Formula; Symmetry; System; Method; Remark; Result
amorphous gallium zinc oxide with an atomic Ga:Zn ratio of 1:2; -; "Zn atom (bonded to 4 O; 3.68 Å from the defect) at an O vacancy holding two H (charge +2; as one H on metal and a hydroxyl; the missing O was bonded to 1 Ga and 3 Zn; nearest metals Ga at 1.7 Å, Zn at 2.1 Å, Zn at 2.3 Å, Zn at 2.9 Å and Ga at 3.4 Å)"; r2SCAN; "not checked against measurements; a learned potential made the glass; without the cell's charged background, about 0.2 eV higher per unit of positive charge; with the core hole its sign may differ"; "initial-state Zn 1s binding-energy shift (relative to its element's mean in the defect-free film) -0.01 eV; initial-state Zn 1s binding-energy shift (relative to the same atom without the defect) 0.06 eV"
GeO₂ in non-crystalline form; -; reaction Ge-O + NH3 → Ge-NH2 + H-O of one molecule with one Ge-O bond, at one 1.76 Å bond picked as typical, with the attacked Ge bonded to O at 1.74, O at 1.75, O at 1.76 and O at 1.77 Å, and the leaving O to 2 Ge at an angle of 126° to the bond, at the transition state; r2SCAN+rVV10; "a learned potential made the glass; other bonds change too; the highest of 2 saddles; the attacked bond doesn't fully break; a higher saddle may lie on the way"; "distance from the attacked Ge to the leaving O 1.80 Å; distance from the attacked Ge to the molecule's N 3.57 Å; distance from the molecule's N to the transferred H 2.54 Å; distance from the leaving O to the transferred H 0.99 Å"
hydroxylated anatase TiO2(001), with 4.7 terminal OH per nm²; -; Si atom (bonded to 2 N and 2 C) of intact adsorbed SiMe2(NMe2)2, coverage 0.78 per nm²; PBEsol ΔSCF on r2SCAN+rVV10 geometries; "its lab check passed, but had no case like this; the real surface's full reconstruction is left out; at best metastable, as a reacted form is lower"; core-level Si 2p3/2 binding energy (from the vacuum level of the adsorbate-free surface, calibrated to one measured line) 106.04 eV
HF₂⁻-mediated Ti–O bond scission in the TiO₂ model cluster Ti(OH)F₂-OTi(OH)₃ in water; -; 3 addl. explicit H2O, 1 M etchant, alt. path (not lowest found), ligand association at the metal first; LC-ωPBE-D3(BJ)/SMD//B3LYP-D4; "this method missed its lab check; the metal has fewer neighbors than in many solids, so may react far more easily than its film; the metal may hold too few waters; ωB97M-V's barriers on metals are below measured ones; forms with a further bridge, which can be much lower, were left out"; Gibbs energy barrier at 25 °C (largest rise from the reactants or any minimum reached first) 56.9 kJ/mol
wurtzite GaN; P63mc; Ca on Ga's site next to Mn on Ga's site, charge 0, spin 3/2, about Cs symmetry, nucleus: Ga with 4 N at 1.94 to 1.97 Å, 3.14 Å from the atom with the most spin, mean of 2 alike; PBEsol on HSE06 geometries; the isotropic part lacks core polarization; "isotropic ⁶⁹Ga hyperfine coupling a 15.1 MHz; axial ⁶⁹Ga hyperfine coupling b (A∥ = a + 2b) 1.01 MHz"
amorphous indium gallium oxide with an atomic In:Ga ratio of 1:1; -; "O atom (bonded to 2 In and 2 Ga; 2.96 Å from the defect) at interstitial H (charge -1; as H on metal; nearest metals In at 1.8 Å, In at 2.2 Å, In at 2.5 Å, Ga at 3.0 Å and Ga at 3.2 Å)"; r2SCAN; "such values missed their lab check; a learned potential made the glass; usually not the lowest form at this charge"; "quadrupole coupling C_Q of ¹⁷O 2.93 MHz; field-gradient asymmetry η 0.15"
amorphous In-Ga-Zn-O (In:Ga:Zn = 3:2:1); -; "O atom (bonded to 1 In and 2 Ga; to 2 In and 2 Ga without the defect; 3.31 Å from the defect) at an O vacancy holding two H (charge +2; as one H on metal and a hydroxyl; the missing O was bonded to 2 In, 1 Ga and 1 Zn; nearest metals Zn at 1.8 Å, Ga at 1.9 Å, In at 2.8 Å, In at 2.8 Å and In at 3.2 Å)"; r2SCAN; "such values missed their lab check; a learned potential made the glass"; "quadrupole coupling C_Q of ¹⁷O 3.90 MHz; field-gradient asymmetry η 0.40"
rhombohedral Bi₂Te₃; -; interstitial Li (Liᵢ), atoms exchanged with reservoirs of the pure elements; r2SCAN+rVV10 with HSE06 band edges; "a lower state may be missing; not checked against measurements"; "formation energy with Fermi level in mid gap -1.41 eV; most stable charge with Fermi level in mid gap 1 e"
aqueous oxidation of the Ge-Ge bond of GeH3-GeH3 (a cluster model of germanium) by H2O2 with HCl; -; concerted oxidation pathway, 3 extra explicit waters, 1 mol L⁻¹ pre-associated etchant; LC-ωPBE-D3(BJ)/SMD//B3LYP-D4; "this method missed its lab check; the change with temperature is unreliable; ωB97M-V's barriers for Ge and SiGe are far above those from measured etch rates"; log10 of the Eyring rate per bond in s⁻¹ (80 °C, 1 mol/L of preassociated etchant) -15.0
rearranged form of amorphous Al2O3 with OH, then modified (OH replaced by F: 5.4 per nm²); -; recoil ejection of AlF from the surface, kick along the outward normal to the group AlF as a whole with ligands that it shared with its neighbours, which has 3 Al-O and 1 F-Al bonds to the surface and whose Al lies 2.24 Å below the highest atom, 1.11 nm² cell at 0 K; r2SCAN molecular dynamics; "not checked against measurements; a learned potential made the glass; the threshold for a recoil of one of its atoms alone could be quite different"; threshold recoil energy (at which the Al leaves as AlFO) 20.9 eV
interstitial O near the interface of amorphous Al2O3 on amorphous InGa3Zn2O8; -; 0.2 Å into the amorphous InGa3Zn2O8 from interface 1, bonded to 1 O at charge +2, bonded to 2 Ga + 2 Zn at charge -2; r2SCAN; "one site in one model; a metastable level in HSE06; the glass itself may hold the carrier; the defect moves or rebonds away from this site; its depth differs with its charge; the same calculation in HSE06 missed its lab check"; transition level above valence band of amorphous InGa3Zn2O8 (0/-1) 0.77 eV
bare NiAl(110); -; ordered monolayer of the alcohol C18H38O (R-OH → RO* + ½ H2, R = octadecyl), 3.46 molecules per nm², 2 per cell; optB88-vdW on rev-vdW-DF2 geometries; "not checked against measurements; noisy by about 0.05 eV"; work function of the uncoated surface 4.88 eV